r2SCAN on HSE06 geometries run on C (Fd-3m), Cr on C's site, charge -1, spin 1/2, about D2d symmetry, nucleus: Cr with 12 C at 1.78 to 2.57 Å, part of the defect and with the most spin (remark: not checked against measurements) finished: quadrupole coupling eQVzz/h of ⁵³Cr = -22.5 MHz
r2SCAN on HSE06 geometries run on monoclinic hafnium oxide, nearest-neighbor Ta(Hf)–Zr(Hf) pair, charge 0, spin 1/2, about C1 symmetry, nucleus: Hf with 7 O at 2.04 to 2.25 Å, 3.44 Å from the atom with the most spin (remark: hardly checked against measurements for such a metal; the isotropic part lacks core polarization) finished: isotropic ¹⁷⁷Hf hyperfine coupling a = 6.66 MHz, axial ¹⁷⁷Hf hyperfine coupling b (A∥ = a + 2b) = 0.37 MHz
PBEsol run on cluster of 2 Sb atoms on Ir(111), lowest form found, unreacted with the surface (remark: the same calculation in r2SCAN+rVV10 missed its lab check) finished: binding energy per atom against isolated adatoms (positive if bound) = -0.03 eV, energy to detach one atom as an isolated adatom = -0.07 eV, binding energy per atom against free atoms (positive if bound) = 4.93 eV
LAK on r2SCAN geometries run on non-crystalline In-Ga oxide of metal composition In:Ga = 1:2, O atom (bonded to 4 In at 2.12 to 2.23 Å), defect-free, quenched sample 4 (remark: such values missed their lab check; a learned potential made the glass) finished: quadrupole coupling C_Q of ¹⁷O = 2.04 MHz
r2SCAN-D4//ωB97X-D3(BJ) run on the gas-phase dissociative ionization e⁻ + SbH2(NEt2) → SbH2⁺ + NEt2 + 2 e⁻ (remark: not checked against measurements) finished: thermochemical threshold energy at 0 K = 10.61 eV
r2SCAN+rVV10 with HSE06 band edges run on Mg3CdTe4 (P-43m), Ge(Te), an ordered alloy (remark: spin-orbit coupling matters here, and is left out; the host's gap may be too narrow) finished: transition level above valence band (0/-1) = 1.47 eV, transition level below conduction band (0/-1) = 1.28 eV, transition level above valence band (-1/-2) = 2.25 eV, transition level below conduction band (-1/-2) = 0.51 eV
r2SCAN+rVV10 run on amorphous SiBCN with 8 at.% H (Si28B24N54C8H10 model), reaction Si-C + CH3OH → Si-OCH3 + H-C of one molecule with one Si-C bond, at one 1.82 Å bond picked for a low transition state, with the attacked Si bonded to 3 N and 1 C, and the leaving C to 1 B and 2 Si at angles of 106° and 133° to the bond (remark: the glass is a bond-switching model; other bonds change too; this glass's gap and easiest reactions may be those of defects; the attacked bond doesn't fully break; counted from a lower form of the glass) finished: zero-point correction to the transition-state energy (relative to the free gas and the empty glass) = -0.08 eV, zero-point correction to the reaction energy (from the free gas and the empty glass) = 0.03 eV
r2SCAN + one-dimensional multiphonon theory with HSE06 coupling run on HZO (Pc), La(Zr), net spin 2 μB at charge +1 and 1 μB at charge 0 (remark: the same atoms are lower as another defect; one charge would lose its carrier to a band; the host also self-traps holes; from an extrapolated curve; such values missed their lab check badly, and real capture can be far faster) finished: direct multiphonon capture cross-section at 300 K (hole capture at charge 0) = 6.2e-18 cm²
r2SCAN+rVV10 with PBEsol's Born charges and ε∞ run on perovskite SrZrO3 with 2 Ta for Zr and 1 Sr vacancy in 8 formula units, lowest arrangement found, stress-free, space group P1, pseudocubic axes a ≤ b ≤ c, single domain at 0 K and fixed strain (remark: this method missed its lab check; the cell is polar, so this may be a frozen ferroelectric's response) finished: mean static permittivity = 41.6, static permittivity along a = 42.1, static permittivity along b = 42.6, static permittivity along c = 40.3
HISS + one-dimensional multiphonon theory with HSE06 coupling run on monoclinic gallium oxide, nearest-neighbor Ca(Ga)–V(Ga) pair, on the Ga site with 4 O neighbours at a mean 1.84 Å and the Ga site with 6 O neighbours at a mean 2.00 Å, net spin 2 μB at charge +2 and 1 μB at charge +1, in a metastable form at charge +2 and +1 (remark: one charge is never the lowest (negative U); the same atoms are lower as another defect; may be a broken-symmetry spin state; the carrier changes its orbital on the way; the host also self-traps holes; the repulsion is overstated; such values missed their lab check badly, and real capture can be far faster) finished: direct multiphonon capture cross-section at 300 K (hole capture at charge +1) = 4.6e-21 cm²
r2SCAN+rVV10 + harmonic transition-state theory on rescaled rev-vdW-DF2 geometries and vibrations run on N out-diffusion at Si-terminated ZrSi2(021), axes c < a < b, the most weakly bound atom of an adsorbed layer of 9.8 N atoms/nm² (6 per cell), with the others left on the surface, from its most stable site 2.58 to 5.16 Å deep to that up to 2.58 Å deep (remark: not checked against measurements; the layer reconstructs the surface, and other reconstructions may be lower) finished: log10 of the rate constant in s⁻¹ (200 °C) = 6.7, log10 of the rate constant in s⁻¹ (300 °C) = 7.8, log10 of the rate constant in s⁻¹ (400 °C) = 8.6
r2SCAN+rVV10 run on β-Si3N4(0001) with a mixed termination of 6.0 OH nm⁻² and 6.0 NH nm⁻², etch step (*N)SiF3 + HF(g) + HF(g) → *NH + HF(g) + SiF4(g) (HF breaking the last Si-N back bond, with a second HF as the proton's relay; once the site has reacted with 2 HF), 1.50 nm² cell (remark: this method missed its lab check on barriers; the surface is metastable, as it has a lower form) finished: transition-state energy (relative to the separated reactants) = 0.24 eV
optB88-vdW//rev-vdW-DF2 run on surface reaction NH3(ads) + Cl(ads) → NH2(ads) + HCl(ads) on Rh(211) bearing 5.6 preadsorbed Cl per nm², 1.07 nm² cell (remark: the same calculation in rev-vdW-DF2 missed its lab check on clean surfaces' barriers; the layer rearranges into a higher form than its reference, and a lower one may exist; the clean surface's value is doubtful) finished: energy of the transition state less that on the clean surface, both relative to the gas = 0.50 eV
r2SCAN+rVV10//rev-vdW-DF2 run on reaction AlH3(N(CH3)3)* → AlH2(N(CH3)3)* + H* on Ru(0001) precovered with 2.5 acac per nm², 1.59 nm² cell, acac: acetylacetonate (remark: the same calculation in rev-vdW-DF2 missed its lab check on clean surfaces' barriers; the clean surface's cell may differ in width) finished: energy of the transition state less that on the clean surface, both relative to the gas = 1.27 eV
LAK on r2SCAN geometries run on amorphous In2O3, O atom (bonded to 3 In; 3.70 Å from the defect) at interstitial H (charge -1; as H on metal; nearest metals In at 1.9 Å, In at 2.7 Å, In at 2.9 Å, In at 3.1 Å and In at 3.2 Å) (remark: such values missed their lab check; a learned potential made the glass; usually not the lowest form at this charge; the sign means little, as η is near 1) finished: quadrupole coupling C_Q of ¹⁷O = 1.81 MHz
transition-state theory on r2SCAN+rVV10 run on S_1 on Ta(100) (remark: this method missed its lab check on barriers) finished: rate per path of hopping in the easiest direction (25 °C) = 9.8e-13 s⁻¹, rate per path of hopping in the easiest direction (100 °C) = 9.6e-08 s⁻¹, rate per path of hopping in the easiest direction (250 °C) = 0.048 s⁻¹, rate per path of hopping in the easiest direction (400 °C) = 69 s⁻¹
PBEsol on r2SCAN geometries run on Be_Mo substitutional defect in amorphous Mo2C, mean over sites (remark: not checked against measurements; a learned potential made the glass; sites were chosen for an easy hop of the host's atom) finished: binding energy to a neighbouring Mo vacancy (positive if they attract) = 0.01 eV, barrier to hop into a neighbouring Mo vacancy = 0.67 eV, activation energy of the vacancy hop relative to Mo's own (barrier difference less binding) = -0.12 eV
DD-PBE0 on HSE06 geometries run on h-boron nitride, nearest-neighbor Be(B)–Be(B) pair, at the measured lattice, charge -1, spin 1/2, about C2 symmetry, nucleus: N with 1 B at 1.41 Å and 2 Be at 1.58 Å, with the most spin finished: isotropic ¹⁴N hyperfine coupling a = 16.8 MHz, axial ¹⁴N hyperfine coupling b (A∥ = a + 2b) = 35.3 MHz, quadrupole coupling eQVzz/h of ¹⁴N = 6.27 MHz, net spin on the atom (in its Voronoi cell) = 0.713 electrons
HSE06 run on 3C-silicon carbide (F-43m), Co(Si), 3C polytype, charge -1, spin 2, about D2d symmetry, nucleus: C with 4 Si at 1.88 to 1.89 Å, 3.61 Å from the atom with the most spin, mean of 8 alike finished: isotropic ¹³C hyperfine coupling a = -0.35 MHz, axial ¹³C hyperfine coupling b (A∥ = a + 2b) = 0.29 MHz, net spin on the atom (in its Voronoi cell) = 0.002 electrons, net p spin on the atom (in its PAW sphere) = 0.001 electrons
PBEsol on HSE06 geometries run on aluminum nitride, nearest-neighbor Sc(Al)–V(N) pair, charge +2, spin 1/2, about Cs symmetry, nucleus: Al with 4 N at 1.88 to 1.93 Å, 5.36 Å from the atom with the most spin, mean of 2 alike (remark: rough, as it's sensitive to the k-mesh; the isotropic part lacks core polarization) finished: isotropic ²⁷Al hyperfine coupling a = 13.6 MHz, axial ²⁷Al hyperfine coupling b (A∥ = a + 2b) = 0.72 MHz
PBEsol run on dried amorphous SiO2 surface exposing strained silicon atoms and bearing 1.4 free OH groups per square nanometer, band of the bend of OH bonded to Si (one mode per cell) at the reacting site before the step O-H* + HfCl4 → O-HfCl3* + HCl, 1.5 nm² cell (remark: not checked against measurements; one small patch, and a learned potential made the glass) finished: infrared intensity (per cell, field normal to the surface) = 54 km/mol
r2SCAN run on H interstitial in 4:1:1 (In:Sn:Zn) amorphous In-Sn-Zn oxide, mean over O sites bonded to 1 In + 2 Sn + 1 Zn (remark: a learned potential made the glass; not checked against measurements) finished: energy relative to the average O site (charge +1) = 0.44 eV
r2SCAN ΔSCF on HSE06 geometries run on HfO2/SiO2/Si(110), Hf atom (bonded to 7 O at 2.04 to 2.67 Å; 3.4 Å from the defect's centre; 2.3 Å into the amorphous HfO2 from the SiO2/HfO2 interface nearest the channel's upper face) at an O vacancy (charge +2; 3.5 Å into the amorphous HfO2 from the SiO2/HfO2 interface nearest the channel's upper face) in a stack (remark: atoms' shifts narrowly missed their lab check; one small model of the interface; includes a wider rearrangement of the stack; atoms move off their sites; the defect has rebonded away from its first site; a final state kept from drawing electrons into an empty level; the frozen core made Hf's shifts 21% too large in test molecules) finished: core-level Hf 4f binding-energy shift (relative to the mean line inside the amorphous HfO2 without the defect) = 1.22 eV
HSE06 run on A-type lanthanum oxide, nearest-neighbor Hf(La)–V(O) pair, charge 0, spin 1/2, on the O site with 4 La at a mean 2.39 Å, about Cs symmetry, nucleus: La with 6 O at 2.34 to 2.76 Å, 3.86 Å from the atom with the most spin (remark: hardly checked against measurements for such a metal; this charge is never the stable one; the orbital term is left out, and may be large; the isotropic part lacks core polarization) finished: isotropic ¹³⁹La hyperfine coupling a = 100 MHz, axial ¹³⁹La hyperfine coupling b (A∥ = a + 2b) = 13.6 MHz